{"compound": "low quartz (silicon dioxide)", "system": "(Ga_Si + Cu_i) complex, charge +1, spin 1/2, about C1 symmetry, nucleus: Cu with 4 O at 1.85 to 2.37 Å, part of the defect and with the most spin", "method": "r2SCAN on HSE06 geometries", "remark": "transition-metal guests' couplings missed their lab check; the orbital term is left out, and may be large", "⁶³Cu anisotropic hyperfine constant b (A∥ = a + 2b) [MHz]": -239}